DFT results

Crystal & Symmetry & System & Theory & Remark & Result \\
\hline
reaction Sc(acac)3* → Sc(CH3C(O)CHC(CH2)O)(acac)2* + H* on Al/Sc-terminated Al3Sc(111) precovered with 3.4 C2H5 per nm² & - & 2.03 nm² cell, acac: acetylacetonate & harmonic transition-state theory on rev-vdW-DF2 & this method missed its lab check on clean surfaces' barriers; any barrier to entering the layer is left out; may be too fast, as any rise to the separated fragments isn't counted & log10 of the reaction probability per collision from the gas (300 °C, if the layer doesn't block it) -4.9 \\
amorphous phase of In-Ga-Zn-O with 2:1:2 cation stoichiometry & - & Ga atom (bonded to 4 O; 3.26 Å from the defect) at an O vacancy holding one H (charge -1; as H on metal; the missing O was bonded to 3 In and 1 Zn; nearest metals In at 1.8 Å, In at 2.2 Å, Zn at 2.2 Å, In at 2.3 Å and Zn at 3.7 Å) & r2SCAN meta-GGA & such values missed their lab check; a learned potential made the glass; it may ionize in a larger cell; metals trap two of the electrons, and in HSE06 such forms are almost never as stable as charge +1 & quadrupole coupling C_Q of ⁷¹Ga 12.9 MHz; field-gradient asymmetry η 0.75 \\
amorphous In-Ga-Zn oxide (In:Ga:Zn = 5:1:6) & - & 36 Zn atoms, defect-free, quenched sample 6 & r2SCAN meta-GGA & not checked against measurements; a learned potential made the glass & standard deviation over atoms of the initial-state Zn 1s shift 0.19 eV; lowest initial-state Zn 1s binding-energy shift (relative to their mean) -0.49 eV; highest initial-state Zn 1s binding-energy shift (relative to their mean) 0.45 eV \\
silanol-terminated SiO$_2$ (α-cristobalite, (101) face) with 4.9 single ≡Si–OH sites per nm² & - & surface O atom (bonded to H and Si, and to Zr of the adsorbate; 0.1 Å above the adsorbate-free surface's top heavy atom) beside the adsorbed product of the step O-Zr(NMe2)3* + H → O-Zr(NMe2)2(NMeCH2)* + H2 (earlier: Zr(NMe2)4 binds at O-H and loses NMe2 as HNMe2), surface coverage 0.61 nm⁻² & r2SCAN ΔSCF on r2SCAN+rVV10 geometries & its lab check passed, but had no case like this; the product may have lower forms & core-level O 1s binding energy (from the vacuum level of the adsorbate-free surface, calibrated to one measured line) 538.99 eV; core-level O 1s binding-energy shift (relative to the substrate's own line) 1.01 eV; initial-state part of the O 1s shift (relative to the substrate's own line) 0.92 eV; final-state (screening) part of the O 1s shift (relative to the substrate's own line) 0.09 eV \\
hexagonal HfB$_2$ (hafnium diboride) & P6/mmm & Cl at an interstitial site, most stable position, Cl coordination: 2 B & r2SCAN meta-GGA & - & vibrational energy ħω of Cl in the fixed host (lowest of three modes) 60 meV; vibrational energy ħω of Cl in the fixed host (middle of three modes) 67 meV; vibrational energy ħω of Cl in the fixed host (highest of three modes) 76 meV \\
bare TiN(100) & - & ordered monolayer of the alcohol C8H18O (R-OH → RO* + ½ H2, R = octyl), 3.2 molecules per nm², 2 per cell & rev-vdW-DF2 & this kind of calculation missed its lab check; such changes were mostly too negative & change in work function on coating 0.32 eV \\
La on Hf's site near the interface of monoclinic HfO2(001) on amorphous SiO2 & - & 0.9 Å into the monoclinic HfO2 from interface 2, at a site bonded to 7 O, Fermi level at the VBM of monoclinic HfO2, against double hcp La and hcp Hf & r2SCAN meta-GGA & one site in one model; not checked against measurements & formation energy (charge +1) 1.99 eV; formation energy (charge 0) 2.56 eV; formation energy (charge -1) 3.36 eV \\
a-Al$_2$O$_3$ functionalized with OH at 7.2 groups/nm² & - & C atom (in a molecule with no bond to the surface; bonded to H, 2 C and Hf; one of 10 alike) of intact adsorbed HfCp2Me2, surface coverage 0.90 nm⁻² & r2SCAN+rVV10 & one small patch, and a learned potential made the glass; the surface is metastable, as it has a lower form & bond length C-H 1.08 Å; shortest bond length C-C 1.41 Å; longest bond length C-C 1.42 Å; bond length C-Hf 2.49 Å; height above the adsorbate-free surface's top heavy atom 0.7 Å \\